Simulation summary

DFT-PBE gives the (001) surface of rock-salt PbTe [Fm-3m] (9.8 Å film) a surface energy γ of 0.2 J/m².
optB88-vdW predicts that HfMgN₂ (110) [I-42d, #122] (8.6 Å film) (remark: doubtful: it includes the strain energy of another functional's geometry) has a surface energy γ of 2.0 J/m².
DFT-PBEsol predicts that Ni₃Hf₂Si₄ (110) [Cmce, #64] (9.6 Å film) has a surface energy γ of 2.2 J/m².
DFT-PBE gives the (11-20) surface of ZrSiC2 [P3m1] (4.9 Å film) (remark: doubtful: it includes the strain energy of another functional's geometry) a surface energy γ of 1.6 J/m².
DFT-PBEsol predicts that HgCdSTe (11-20) [R3m, #160] (8.9 Å film) (remark: doubtful: it includes the strain energy of another functional's geometry) has a surface energy γ of 0.2 J/m².
DFT-PBEsol gives MoW₂Si₆ (001) [C222, #21] (13.2 Å film) a surface energy γ of 2.3 J/m².
MACE-MPA-0 (machine-learned potential) gives the (10-11) surface of TiO2 [P3121] (3.9 Å film) a surface energy γ of 0.5 J/m². In the lab, TiO2 (rutile, P42/mnm) shows a mean surface energy of 2.2 J/m² (calorimetry).
WC predicts that Al₂AsSb (11-20) [R3m, #160] (14.6 Å film) (remark: doubtful: it includes the strain energy of another functional's geometry) has a surface energy γ of 0.6 J/m².
PBE+rVV10L gives trigonal Ti₂C (11-20) [R-3m, #166] (7.6 Å film) (remark: doubtful: it includes the strain energy of another functional's geometry) a surface energy γ of 3.2 J/m².
SevenNet-0 (machine-learned potential) gives ZrSi₂ (001) [Cmcm, #63] (3.7 Å film) a surface energy γ of 1.8 J/m².
CHGNet 0.3.0 (machine-learned potential) gives Al₂Se₃ (010) [Cc, #9] (6.7 Å film) a surface energy γ of 0.0 J/m².
SevenNet-l3i5 (machine-learned potential) predicts that Rb₂SiF₆ (110) [Fm-3m, #225] (6.1 Å film) has a surface energy γ of 0.2 J/m².
PET-MAD-S 1.6+D3(BJ) (machine-learned potential) gives the (111) surface of antifluorite Li2Te [Fm-3m] (14.9 Å film) a surface energy γ of 0.4 J/m².
DFT-PBE gives TiNbGe₂ (010) [Cmmm, #65] (7.2 Å film) a surface energy γ of 1.1 J/m².
DFT-PBEsol predicts that GaIn₃As₂Sb₂ (010) [Cm, #8] (8.8 Å film) has a surface energy γ of 0.5 J/m².
WC predicts that Al₃NPAs (11-20) [P3m1, #156] (3.7 Å film) (remark: doubtful: it includes the strain energy of another functional's geometry) has a surface energy γ of 0.4 J/m².
DFT-PBE predicts that cubic SrSi₂ (001) (8.2 Å film) has a surface energy γ of 0.8 J/m².
vdW-DF predicts that VTaO₄ (100) [Cmmm, #65] (13.1 Å film) (remark: doubtful: it includes the strain energy of another functional's geometry) has a surface energy γ of 1.0 J/m².
DFT-r2SCAN gives the (010) surface of PtNiGeSi [P21/m] (3.5 Å film) a surface energy γ of 1.1 J/m².
DFT-PBEsol gives Cr₂BaAs₂ (101) [I4/mmm, #139] (3.8 Å film) (remark: not the ground state) a surface energy γ of 1.1 J/m².
DFT (LDA) predicts that the (11-20) surface of w-BN [P63mc] (6.4 Å film) (remark: doubtful: it includes the strain energy of another functional's geometry) has a surface energy γ of 2.8 J/m².
DFT-PBEsol gives WHf (110) [Pm-3m, #221] (11.6 Å film) a surface energy γ of 2.3 J/m².
BLYP gives HgK₂O₂ (100) [I4/mmm, #139] (7.8 Å film) a surface energy γ of 0.5 J/m².
PET-MAD-S 1.6 (machine-learned potential) gives the (11-20) surface of GaInAsBi [R3m] (4.5 Å film) a surface energy γ of 0.4 J/m².